Simulation summary

Calculations on free-standing 2H-WSe<sub>2</sub> ML with Fe at one W site and an H atom adsorbed beside it with rev-vdW-DF2 (remark: the same atoms are lower as another defect; its spin or shape changed in this method; not checked against measurements) yield a formation energy when neutral (from bcc Fe, H2 gas and bcc W) of 2.65 eV.

In experiments on ZnSe (F-43m), the defect level above the valence band is 1.85 eV (for Ni, single acceptor (0/-)) and the defect level above the valence band is 1.85 eV (for Ni, acceptor (-/0), substitutional on cation site). Calculations on Ni on Zn's site in zinc-blende ZnSe (space group F-43m) (net spin 2 μB at charge 0 and 1 μB at charge -1) with HSE06 hybrid DFT yield a transition level above valence band (0/-1) of 1.81 eV and a transition level below conduction band (0/-1) of 0.61 eV.

With HSE06 hybrid DFT, we obtain for F on C's site next to P on Si's site in 4H-SiC (space group P63mc) (4H polytype, charge +1, spin 1/2, on the hexagonal site of Si and the quasi-cubic site of C, about C1 symmetry, nucleus: Si with 4 C at 1.88 to 1.91 Å, 3.09 Å from the atom with the most spin) a net spin on the atom (in its Voronoi cell) of 0.012 electrons, a net s spin on the atom (in its PAW sphere) of 0.002 electrons and a net p spin on the atom (in its PAW sphere) of 0.006 electrons.

Calculations on a Ga atom (bonded to 5 O; 2.43 Å from the defect) at interstitial H (charge +1; as a hydroxyl; nearest metals Ga at 2.4 Å, Ga at 2.4 Å, Zn at 2.4 Å, Ga at 2.7 Å and Zn at 2.8 Å) in amorphous In-Ga-Zn-O (In:Ga:Zn = 1:2:1) with r2SCAN meta-GGA (remark: not checked against measurements; a learned potential made the glass; without the cell's charged background, about 0.2 eV higher per unit of positive charge; with the core hole its sign may differ) yield an initial-state Ga 1s binding-energy shift (relative to its element's mean in the defect-free film) of 0.10 eV and an initial-state Ga 1s binding-energy shift (relative to the same atom without the defect) of 0.29 eV.